{"compound": "gaseous Zr(NCO)(NMe2)3", "method": "PBE0-D3(BJ)", "d_min(Zr-N), central atom to ligand [Å]": 2.025, "maximum Zr-N distance between the central atom and its ligands [Å]": 2.102, "IAO partial charge of the central Zr atom [e]": 1.40, "q_Bader(Zr), central atom [e]": 2.42}
{"compound": "gaseous Zr(NCO)4⁺", "system": "doublet, cation of: tetrakis(isocyanato)zirconium", "method": "ωB97X-D3(BJ)", "shortest center-to-ligand Zr-N distance [Å]": 1.976, "center-to-ligand d_max(Zr–N) [Å]": 2.089, "N-Zr-N bond angle (min.) [deg]": 74, "largest angle subtended at Zr by two N atoms [deg]": 116}
{"compound": "gaseous Zr(NH2)(NMe2)⁺", "system": "doublet, cation of: amido(dimethylamido)zirconium", "method": "ωB97X-D3(BJ)", "shortest center-to-ligand Zr-N distance [Å]": 1.934, "center-to-ligand d_max(Zr–N) [Å]": 1.973, "bond angle ∠(N–Zr–N) [deg]": 109}